| Formula | Space group | Theory | Remark | Result |
|---|---|---|---|---|
| ScMnRhPd | F-43m | DFT-r2SCAN | - | mean Bader atomic volume of scandium 9.8 Å³; mean Bader atomic volume of manganese 12.2 Å³; mean Bader atomic volume of rhodium 20.9 Å³; mean Bader atomic volume of palladium 20.0 Å³ |
| La2PtAl6Ge4 | R-3m | DFT-r2SCAN | - | reflectivity (450 nm) 45 %; reflectivity (550 nm) 46 %; reflectivity (633 nm) 52 %; reflectivity (650 nm) 52 % |
| HfAu4Al2 | R-3m | DFT-r2SCAN | - | minimum gold–aluminum bond distance d_min 2.60 Å; minimum hafnium–gold bond distance d_min 2.87 Å |
| Y7CoS5 | Cmcm | DFT-r2SCAN | - | EFG tensor eigenvalue Vzz for Co -4.09 ×10²¹ V/m²; η of the EFG at Co 0.18; Co quadrupolar coupling magnitude 41.5 MHz; highest Co NQR frequency 8.87 MHz |
| SrIn | Fdd2 | DFT-r2SCAN | metallic, and in good metals electrons carry most of the heat | Pugh's ratio B/G 1.49; speed of sound (longitudinal) 3.40 km/s; transverse wave speed cT 2.02 km/s; average speed of sound 2.24 km/s; Debye temp. 205 K; κL,min 0.39 W/m·K |
| CsMn3O6 | C2 | r2SCAN+U | - | effective hole mass parallel to b 13 m_0; effective mass of holes in the a direction 21 m_0 |
| CsSrHgF6 | Imma | DFT-r2SCAN | - | calculated VBM–CBM gap 0.97 eV |
| LiAgC2 | P-6m2 | DFT-r2SCAN | - | dNN(C–C) 1.24 Å; minimum silver–carbon bond distance d_min 2.04 Å; minimum lithium–carbon bond distance d_min 2.26 Å |
| Y2AuZn | Pm | DFT-r2SCAN | - | imaginary part of the interband dielectric function at 0.5 eV 70; imaginary part of the interband dielectric function at 0.75 eV 43; imaginary part of the interband dielectric function at 1 eV 40; imaginary part of the interband dielectric function at 1.25 eV 30; imaginary part of the interband dielectric function at 1.5 eV 25; imaginary part of the interband dielectric function at 2 eV 14 |
| DyCu(TeO3)2Cl | P21/c | DFT-r2SCAN | - | minimum tellurium–oxygen bond distance d_min 1.87 Å; minimum copper–oxygen bond distance d_min 1.91 Å; minimum dysprosium–oxygen bond distance d_min 2.31 Å; minimum copper–chlorine bond distance d_min 2.74 Å |
| La3Ir3Si2 | Pnma | DFT-r2SCAN | - | average net Bader charge per La atom 1.45 e; average net Bader charge per Ir atom -1.77 e; average net Bader charge per Si atom 0.47 e |
| Y2PdAg | P21/m | DFT-r2SCAN | - | per-atom electron population of the occupied Y(4d) states 2.0; centroid of the occupied Y 4d PDOS (EF = 0) -1.97 eV; per-atom electron population of the occupied Pd(4d) states 9.3; centroid of the occupied Pd 4d PDOS (EF = 0) -3.34 eV; per-atom electron population of the occupied Ag(4d) states 9.7; centroid of the occupied Ag 4d PDOS (EF = 0) -5.60 eV |
| C30H15IN9 | P1 | r2SCAN+rVV10 | - | calculated density 1.61 g cm⁻³ |
| MnIr3 | Cmmm | DFT-r2SCAN | - | ωp 4.99 eV; r.m.s. Fermi speed 3.90 ×10⁵ m/s; ρ·λ 9.04 ×10⁻¹⁶ Ω m²; minimum unscreened plasma frequency 4.73 eV; maximum plasma frequency 5.41 eV; ρλ product along the best axis 8.52 ×10⁻¹⁶ Ω m² |
| Sr8Ga2Sn | C2/m | DFT-r2SCAN | - | average net Bader charge per Sr atom 1.07 e; average net Bader charge per Ga atom -2.86 e; average net Bader charge per Sn atom -2.86 e |
| Rb3KCaCl6 | R-3c | r2SCAN+rVV10 | - | effective mass of electrons 0.46 m_0 |